[r²SCAN] TaYMgSrO6 [No. 216]: reciprocal of the direction-averaged inverse hole effective mass = 1.130 m_0
[PBEsol] Ba4AsTe2I [No. 139]: reciprocal of the direction-averaged inverse hole effective mass = 0.437 m_0, polycrystalline shear modulus in the Voigt-Reuss-Hill approximation = 16.58 GPa, VRH-averaged elastic modulus E = 41.93 GPa, elastic stiffness c11 = 76.02 GPa, elastic stiffness c12 = 8.17 GPa
[MVS] Au2RbPSe4 [No. 23], (001)-plane biaxial strain: +2.25%, cell clamped out of plane: reciprocal of the direction-averaged inverse hole effective mass = 0.747 m_0
[HSE06+D3(BJ)] C6H4BCl3N2Se [No. 12] (remark: doubtful): reciprocal of the direction-averaged inverse hole effective mass = 2.346 m_0
[LDA] Rb2TiBr4I2 [C2/m]: reciprocal of the direction-averaged inverse hole effective mass = 1.194 m_0
[MS-PBEl] MgB4 [Pnma], +1.2% biaxial strain in the (001) plane: reciprocal of the direction-averaged inverse hole effective mass = 0.228 m_0, elastic strain energy = 2.334 meV/atom, mean in-plane stress (negative in compression) = 3.597 GPa
[r²SCAN] orthorhombic Bi2Se3 [Pnma], +0.75% biaxial strain in the (001) plane: reciprocal of the direction-averaged inverse hole effective mass = 0.546 m_0, elastic strain energy = 0.454 meV/atom, mean in-plane stress (negative in compression) = 0.354 GPa [experiment: unstrained Bi2Se3 (R-3m): hole mass = 0.25 m_e (cyclotron mass, B perpendicular to c)]
[PBEsol] zincblende lead telluride: reciprocal of the direction-averaged inverse hole effective mass = 0.412 m_0 [experiment: PbTe (halite, Fm-3m): hole mass = 0.14 m_e (density-of-states)]
[PBEsol] Mg5SeTe4 [No. 82]: reciprocal of the direction-averaged inverse hole effective mass = 0.440 m_0, polycrystalline shear modulus in the Voigt-Reuss-Hill approximation = 12.24 GPa, VRH-averaged elastic modulus E = 33.19 GPa, elastic stiffness c11 = 51.88 GPa, elastic stiffness c12 = 29.99 GPa
[r²SCAN] KLiSO4 [No. 82] (remark: doubtful): reciprocal of the direction-averaged inverse hole effective mass = 7.452 m_0
[r²SCAN] TiHfSr2O6 [No. 87], applied [001]–[110] shear of +3% (remark: doubtful): reciprocal of the direction-averaged inverse hole effective mass = 1.742 m_0
[PBEsol] SnCdPb2Se4 [No. 156]: reciprocal of the direction-averaged inverse hole effective mass = 0.504 m_0
[r²SCAN] SnZn3Se4 [No. 121]: reciprocal of the direction-averaged inverse hole effective mass = 0.638 m_0
[PBEsol] Hg2Be3Se3Te2 [Cm], -1% uniaxial strain along [010]: reciprocal of the direction-averaged inverse hole effective mass = 0.342 m_0, elastic strain energy = 0.525 meV/atom, applied uniaxial stress (σ > 0 for tension) = -0.713 GPa
[HSE06] PbMgK2I6 [No. 225] (remark: doubtful): reciprocal of the direction-averaged inverse hole effective mass = 0.905 m_0
[PBEsol] CdPb3S2Se2 [No. 160], (11-20)-plane biaxial strain: -2.25%, cell clamped out of plane (remark: doubtful: the gap is so narrow that the bands may be inverted): reciprocal of the direction-averaged inverse hole effective mass = 0.227 m_0
[r2SCAN+D3(BJ)] C15H7Cl2N4O2 [No. 14], 2 GPa: reciprocal of the direction-averaged inverse hole effective mass = 0.829 m_0
[r²SCAN] CsBrF6 [R-3m] (remark: doubtful): reciprocal of the direction-averaged inverse hole effective mass = 5.755 m_0
[r²SCAN] yttrium niobate [No. 115]: reciprocal of the direction-averaged inverse hole effective mass = 1.407 m_0
[r2SCAN+rVV10] GeSb4STe6 [No. 164] (remark: doubtful: the gap is so narrow that the bands may be inverted): reciprocal of the direction-averaged inverse hole effective mass = 0.091 m_0
[r2SCAN+D3(BJ)] C18H16N2S4 [P-1] (remark: doubtful): reciprocal of the direction-averaged inverse hole effective mass = 4.971 m_0
[PBEsol] CuInS2 [No. 166] (remark: doubtful): reciprocal of the direction-averaged inverse hole effective mass = 0.707 m_0 [experiment: CuInS2 (roquesite, I-42d): hole mass = 1.3 m_e (Hall effect)]
[vdW-DF-cx] ZrLi3NaSe2S2 [No. 35] (remark: doubtful): reciprocal of the direction-averaged inverse hole effective mass = 1.792 m_0
[rev-vdW-DF2] WSSe [P-6m2], -0.5% biaxial strain in the (0001) plane: reciprocal of the direction-averaged inverse hole effective mass = 0.795 m_0, elastic strain energy = 0.850 meV/atom, mean in-plane stress (negative in compression) = -1.313 GPa